Calculated properties

1. NiCp(NO) adsorbed on Ni-terminated δ-Ni2Si(100) (axes b < a < c) precovered with 4.8 I per nm², 1.05 nm² cell: rev-vdW-DF2 net QTAIM charge on the adsorbate -0.13 e, work-function difference between the surface with and without the adsorbate -0.16 eV, highest-frequency harmonic mode of the adsorbate 3138 cm⁻¹
2. ordered Ga0.25Al0.75P in P-43m, #215, substitutional K impurity at the Ga site (K_Ga), alloy with ordered site occupancies: r2SCAN with HSE06 band edges + a polaron self-interaction correction (remark: a charge may not be stable; such peaks were too low in GaN) peak emission energy Eem for electron capture at charge -1 (if radiative) 0.65 eV